Simulation summary

Formula	Space group	Method	Result
hexagonal VTaCN	P$\bar{6}$m2	GGA-PBEsol	elastic stiffness coefficient c$_{13}$ 108.7 GPa; elastic stiffness coefficient c$_{33}$ 670.9 GPa; elastic stiffness coefficient c$_{44}$ 126.0 GPa; unscreened plasma energy averaged over polarisation directions 5.366 eV; ω$_{p}$ (basal plane) 4.496 eV; Drude ħω_p (c-axis component) 6.779 eV
triclinic Lu$_{3}$InO$_{4}$F$_{4}$	P1	r²SCAN	low-frequency dielectric constant 10.2